Computed values

ordered AlSb0.75As0.25 (space group P-43m), Y_Al, ordered alloy, elemental reference states for all atomic chemical potentials; rev-vdW-DF2 with HSE06 band edges (remark: not checked against measurements); formation energy for EF in the middle of the band gap -0.02 eV; stable charge state q at midgap EF 0.00 e
clean Si(100)-p(2×2) with buckled dimers, surface Si atom (bonded to 3 Si, and to Mg of the adsorbate; 0.1 Å below the adsorbate-free surface's top heavy atom; one of 2 alike) beside the adsorbed product of the step MgCp2 → Mg(C5H5)* + C5H5*, adsorbed at an areal density of 0.85/nm²; HSE06 ΔSCF on r2SCAN+rVV10 geometries (remark: its lab check passed, but had no case like this; the product may have lower forms); BE(Si 2p3/2) relative to E_vac of the surface prior to adsorption (single-line experimental calibration) 103.82 eV; Si 2p3/2 binding energy shift relative to the substrate peak -0.47 eV
α-cristobalite SiO2(101) with a single-silanol surface concentration of 4.9 × 10¹⁴ cm⁻², reaction Zr-O-H* + Sn(NMe2)4 → Zr-O-Sn(NMe2)3* + HNMe2 (next cycle's ligand exchange; following O-H* + ZrCl4 → O-ZrCl3* + HCl and then O-ZrCl3* + H2O → O-ZrCl2(OH)* + HCl and then O-ZrCl2(OH)* + H2O → O-ZrCl(OH)2* + HCl and then O-ZrCl(OH)2* + H2O → O-Zr(OH)3* + HCl; the grafted Zr is bonded to one O and one OH of the surface), lateral cell size 1.63 nm²; r2SCAN+rVV10 (remark: charges from the smooth valence density); effective Bader charge at the TS geometry of the O atom taking part in the reaction -1.27 e; effective Bader charge at the TS geometry of the H atom taking part in the reaction 0.57 e; effective Bader charge at the TS geometry of the Sn atom taking part in the reaction 2.17 e; effective Bader charge at the TS geometry of the N atom taking part in the reaction -1.23 e
o-HfO2 (space group Pca21), C_O-Zr_Hf complex, charge +1, spin 1/2, on the O site with 4 Hf at a mean 2.18 Å, about C1 symmetry, nucleus: Hf with 6 O at 2.02 to 2.35 Å and 1 C at 2.52 Å, 2.52 Å from the atom with the most spin; HSE06 (remark: the electron may be partly the host's own); Voronoi spin population of the atom 0.038 electrons; s contribution to the site's PAW-sphere spin magnetisation 0.001 electrons; p-projected spin magnetization within the atom's PAW sphere 0.004 electrons; d contribution to the site's PAW-sphere spin magnetisation 0.023 electrons
ZrB2 (space group P6/mmm), Au interstitial migration; PBEsol on r2SCAN geometries (remark: not checked against measurements); relative energy of the true interstitial configuration, referenced to the most stable configuration with the atom on a host site 4.46 eV
the reaction CH3CH2I* → C2H5* + I* on Mo(110) precovered with 8.9 Cl per nm², 1.12 nm² cell; rev-vdW-DF2 (remark: this method missed its lab check on clean surfaces' barriers; the layer rearranges into a higher form than its reference, and a lower one may exist; the barrier may be too high, as the path starts above the reactants' lowest state; the saddle is mainly another motion than the bond's breaking); ETS − E(separately adsorbed products) 1.02 eV
Ti transport along the coincidence interface of Ir(111) with SiO2(0001) (α-quartz, O-terminated), 13:4 heterointerface supercell, azimuthal angle 13.9°, misfit strain of -0.4% and -0.4% accommodated in SiO2; RPBE (remark: the same calculation in r2SCAN missed its lab check; an idealized interface); energy penalty for substitutional occupancy by Ti relative to its most stable state there 0.65 eV; energy of substitutional Ti paired with an Ir-site vacancy, relative to the lowest-energy Ti state there 0.61 eV; energy difference between the Ti interstitial or interstitialcy and the most stable state of Ti there 0.00 eV
β-Si3N4(0001) (Cl: 6.0 nm⁻², NH: 6.0 nm⁻²), etch step (*N)2(*NH)SiCl + HF(g) + HF(g) → (*N)(*NH)SiClF + *NH + HF(g) (HF breaking the Si-N back bond (to *N), with a second HF as the proton's relay), 1.50 nm² slab model; r2SCAN+rVV10 (remark: the saddle covers only a later part of the step); ΔZPE‡ (relative to the adsorbed state) 0.02 eV; transition-state ZPVE relative to that of the separated reactants 0.14 eV
rhombohedral perovskite LaAlO3, Ca_La-Ca_La complex, global-minimum configuration found for each charge state; HSEsol (remark: rough, as the host's stress is far from linear; the supercell may bias an open shell's anisotropy; not checked against measurements); gradient of formation energy against tensile biaxial strain, (001) plane, charge -1, p-type limit (EF at VBM) 85 meV/%; strain sensitivity of the defect formation energy under [100] uniaxial tensile stress, signed minimum over orientations (q = -1, Fermi level at VBM) -50 meV/%; strain coefficient of the formation energy (tension positive) for uniaxial loading along [100] with free lateral relaxation, most positive over orientations, charge -1, Fermi level at EV 60 meV/%
MgZnO2 (Pmc21) with Sn on 12.5% of the Zn sites (2.6×10²¹ cm⁻³), ordered alloy, periodic array of neutral dopants, at the undoped r2SCAN lattice, no spin-orbit coupling; TASK on r2SCAN geometries (remark: not checked against measurements; the host is distorted throughout the cell); calculated mean energy of the lowest impurity band in the gap above the valence band edge 0.09 eV; calculated lower band edge of the lowest impurity band inside the band gap above the valence-band top -0.02 eV; calculated top of the lowest impurity band in the gap above the valence band edge 0.15 eV; occupancy of the lowest-energy impurity band lying in the gap 100 %; Sn contribution to the lowest impurity band within the band gap 7 %; weight on atoms neighboring Sn of the lowest impurity band in the band gap 20 %
an O vacancy in amorphous In-Zn oxide (In:Zn = 2:1), mean over sites; HSE06 (remark: a learned potential made the glass; not checked against measurements; the RPA puts such levels lower in energy; some of its traps are shallow in r2SCAN, and may ionise in a larger cell; leaves out sites that trap nothing; at some sites another trap is over 1 eV lower); E_CBM − ε(+2/0), with any energy-lowering hop made in each charge state -0.70 eV
HfZrO4 (space group Pc), Rh on Hf's site, net spin 2 μB at charge +1 and 1 μB at charge 0; HSE06 (remark: the host also self-traps holes; such barriers missed their lab check, and real ones can be far lower); Marcus hole-capture barrier, q = 0 0.01 eV
zincblende InP, B_P, neutral defect with 2 unpaired electrons; r2SCAN (remark: rough, as its electronic state depends on the k-points; sensitive to a small gap between the defect's levels); bond-stretching force constant k between B and its nearest In neighbor 7.7 eV/Å²; radial force constant kr between B and each of the 2nd to 4th closest neighbouring In atoms 3.0 eV/Å²
amorphous In-Ga oxide (In:Ga = 3:1), In atom (with a share of the trapped electrons; neighbours O at 2.10, 2.25, 2.26 and 2.44 Å; nearest metal In at 3.04 Å; 1.68 Å from the defect) at an O vacancy (charge 0; the missing O was bonded to 4 In; nearest metals In at 1.7 Å, In at 2.3 Å, In at 2.6 Å, In at 2.7 Å and Ga at 2.9 Å); HSE06 ΔSCF on r2SCAN geometries (remark: not checked against measurements; a learned potential made the glass; it may ionize in a larger cell); In 3d BE shift vs. mean In BE of the defect-free film -0.69 eV
Cu2O(111), starting from the clean surface, with 4.8 O per nm² each exchanged for 2 Cl, removal of one surface atom as CuCl(g), A = 1.24 nm² per surface cell; RPBE//r2SCAN+rVV10 (remark: not checked against measurements; a rebuilt layer, which a real surface needn't reach; an upper bound); E_rem, lowest value among the sites found, any ligands sourced from the surface 2.10 eV
TaN (space group P-62m), Ti interstitial migration; PBEsol on r2SCAN geometries (remark: not checked against measurements; may not be converged with the cell's size); transition-state solution energy of Ti, highest saddle, vs. elemental bulk Ti 9.13 eV